{"compound": "reaction of HF₂⁻ with SiF₃-C₂H₅ in water that breaks the Si-C bond (cluster model of an as-made or post-plasma low-k film)", "system": "microsolvated by 3 extra waters, 1 mol/L etchant, associative route", "method": "B3LYP-D4/C-PCM", "remark": "this method missed its lab check", "Gibbs energy rise at 25 °C (between the two points that set ωB97M-V's barrier) [kJ/mol]": 139.7}
{"compound": "scission of surface-bound (CH₃)₂NNH₂ into surface-bound N(CH₃)₂ and NH₂ on Rh(111) predosed with F to 9.9 atoms/nm²", "system": "slab area 1.01 × 10⁻¹⁴ cm² per cell", "method": "harmonic transition-state theory on r²SCAN+rVV10//rev-vdW-DF2", "remark": "the same calculation in rev-vdW-DF2 missed its lab check on clean surfaces' barriers; the barrier may be too high, as the path starts above the reactants' lowest state; any barrier to entering the layer is left out; the slab's lower magnetic state isn't used; may be too fast, as any rise to the separated fragments isn't counted", "log10 of the reaction probability per collision from the gas (300 °C, if the layer doesn't block it)": 0.0}
{"compound": "hydroxyl-terminated monoclinic HfO₂(1̄11) with 2.3 terminal and 2.3 bridged OH per nm²", "system": "band of the O-H stretch of OH bonded to Hf (one mode per cell) at the reacting site before the step O-H* + GaEt3 → O-GaEt2* + C2H6, computational cell 1.3 nm² in area", "method": "r²SCAN+rVV10", "mean length of the stretching bonds [Å]": 0.961, "Cartesian force constant between the bond's two atoms (along the bond) [eV/Å²]": 49.7}
{"compound": "ordered Ga₀.₅Al₀.₅Sb", "space_group": "No. 115", "system": "F in an interstitial position, atomically ordered alloy", "method": "r²SCAN+rVV10 with HSE06 band edges", "remark": "a charge may not be stable; a lower state may be missing; spin-orbit coupling matters here, and is left out", "transition level above valence band (+1/-1) [eV]": 0.07, "transition level below conduction band (+1/-1) [eV]": 1.02}
{"compound": "m-ZrO₂", "system": "complex of Al at the Zr position and C at the O position, lowest-energy structure taken separately for each charge", "method": "HSE06", "remark": "not checked against measurements", "change in formation energy at a hydrostatic volume change of -1.5% (charge +3, Fermi level at the valence band top) [meV]": 43, "change in formation energy at a hydrostatic volume change of +1.5% (charge +3, Fermi level at the valence band top) [meV]": -111, "change in formation energy at -2% biaxial strain in the (001) plane (charge +3, Fermi level at the valence band top) [meV]": -29, "change in formation energy at +2% biaxial strain in the (001) plane (charge +3, Fermi level at the valence band top) [meV]": -212, "change in formation energy at -1% strain under uniaxial stress along [100] (charge +3, Fermi level at the valence band top) [meV]": -20, "change in formation energy at +1% strain under uniaxial stress along [100] (charge +3, Fermi level at the valence band top) [meV]": -18}
{"compound": "amorphous SiO₂ slab bearing 4.1 OH per square nanometer of surface", "system": "band of the Si-O stretch of OH bonded to Si (mixed with the motion of the slab's own bonds; 4 modes per cell) at the reacting site before the step O-H* + SiMe3(NC4H8) → O-SiMe2(NC4H8)* + CH4, computational cell 1.5 nm² in area", "method": "PBEsol", "remark": "such values missed their lab check in r2SCAN+rVV10; one small patch, and a learned potential made the glass", "harmonic wavenumber (intensity-weighted mean) [cm-1]": 960}
{"compound": "gas-phase dissociation Y(NMe2)2(OH)⁻ → Y(NMe2)2 + OH⁻", "method": "ωB97M-V//ωB97X-D3(BJ)", "remark": "not checked against measurements", "dissociation energy at 0 K [eV]": 4.02}
{"compound": "HfB2", "space_group": "P6/mmm", "system": "Ni migration by the vacancy mechanism, on Hf's site, paired with a vacancy of Hf, rich limits set by the pure elements or spontaneous vacancies, ignoring other compounds", "method": "r2SCAN", "remark": "this method missed its lab check; may not be converged with the cell's size; a lower path may be missing; diffusion in real samples may be far faster", "activation energy of diffusion with equilibrium vacancies (Hf-rich) [eV]": 9.27, "activation energy of diffusion with equilibrium vacancies (B-rich) [eV]": 6.06}
{"compound": "a-SiCN:H (21 at.% H, Si₄₆N₃₂C₂₆H₂₈)", "system": "reaction Si-H + HBr → Si-Br + H2 of one molecule with one Si-H bond, one representative site: d(Si–H) = 1.49 Å, attacked Si neighbors 1 H + 1 N + 2 C, leaving H neighbors 1 Si", "method": "PBE0-D3(BJ) on r²SCAN+rVV10 geometries", "remark": "not checked against measurements; the glass is a bond-switching model; this glass's gap and easiest reactions may be those of defects", "energy of the molecule beside the bond before it reacts (relative to the free gas and the empty glass) [eV]": 1.09}
{"compound": "GaAs", "system": "complex of Sn at the Ga position and a missing As atom, charge +1, spin 1/2, about Cs symmetry, nucleus: Ga with 4 As at 2.45 to 2.46 Å, 7.85 Å from the atom with the most spin", "method": "PBEsol on HSE06 geometries", "remark": "this charge is never the stable one", "net spin on the atom (in its Voronoi cell) [electrons]": 0.026}
{"compound": "silver interstitial in amorphous AlN", "system": "defect charge 0, ensemble average over cells", "method": "r2SCAN", "remark": "a learned potential made the glass; charge or spin leaves the guest in some cells", "Bader charge of Ag (at the transition state of migration) [e]": 0.07, "net spin moment (at the transition state of migration) [μB]": 1, "distance from Ag to its nearest atom (at the transition state of migration) [Å]": 2.15, "strain energy of the glass (at the transition state of migration) [eV]": 3.21}
{"compound": "amorphous In2O3", "system": "In atom (bonded to 5 O at 2.09 to 2.22 Å), defect-free, quenched sample 6", "method": "r²SCAN with semicore states", "remark": "such values missed their lab check, which had only other elements; a learned potential made the glass", "quadrupole coupling C_Q of ¹¹⁵In [MHz]": -135}
{"compound": "rutile SnO₂", "space_group": "No. 136", "system": "Sc at the Sn position, charge +1, spin 1, about C2v symmetry, nucleus: Sn with 6 O at 2.01 to 2.18 Å, 2.18 Å from the atom with the most spin, mean of 2 alike", "method": "r²SCAN on HSE06 geometries", "net spin on the atom (in its Voronoi cell) [electrons]": -0.007}
{"compound": "H* on Al-terminated RuAl(100) pre-covered with 14.9 Al nm⁻²", "system": "slab area 1.07 × 10⁻¹⁴ cm² per cell", "method": "r²SCAN+rVV10//rev-vdW-DF2", "remark": "the same calculation in rev-vdW-DF2 missed its lab check on clean surfaces; the layer is metastable", "formation energy (against H2(g)) [eV]": -0.29, "change in adsorption energy from the clean surface (positive if weaker) [eV]": -0.19}
{"compound": "reaction MoCp(NO)* → Mo(NO)* + (Cp)* on Mo(111)", "method": "r²SCAN+rVV10//rev-vdW-DF2", "remark": "the same calculation in rev-vdW-DF2 missed its lab check", "activation barrier from the adsorbed reactant [eV]": 0.59}
{"compound": "an intermediate of the gas-phase ligand exchange MoOCl3 + Al(N(CH3)2)3 → MoO(N(CH3)2)Cl2 + Al(N(CH3)2)2Cl", "system": "doublet, with both the old and the new bonds", "method": "ωB97X-D3(BJ)", "Mo-Cl distance (bond that the reaction breaks) [Å]": 2.47, "Mo-Cl Mayer bond order (bond that the reaction breaks)": 0.68, "Al-N distance (bond that the reaction breaks) [Å]": 1.96, "Al-N Mayer bond order (bond that the reaction breaks)": 0.57, "Mo-N distance (bond that the reaction forms) [Å]": 2.11, "Mo-N Mayer bond order (bond that the reaction forms)": 0.65}